First-principles data

monoclinic hafnium(IV) oxide, Ta_i, M_tot = 1 μ_B at q = -2, M_tot = 0 μ_B at q = -3 / DFT (r2SCAN) (remark: one charge is never the lowest (negative U); one charge would lose its carrier to a band; such energies were too low in their lab check) / E_opt (vertical), electron photoionization to the conduction band from charge -3 0.51 eV
β-Ga2O3 in C2/m, vacancy of O, on the O site with 4 Ga neighbours at a mean 2.01 Å, net spin 0 μB at charge +2 and 1 μB at charge +1, in a metastable form at charge +1 / HISS (remark: one charge is never the lowest (negative U); such values missed their lab check) / E_opt (vertical), electron photoionization to the conduction band from charge +1 1.96 eV